Computed values

Q: What does r2SCAN+D3(BJ)-ATM give for CsRbHfCl6 in F-43m?
A: The highest zone-center phonon frequency of the computed cell is 332.6 cm^-1 and the excess enthalpy over a mechanical mixture of R-3 Rb2HfCl6 and R-3 Cs2HfCl6 is 2.522 meV per atom.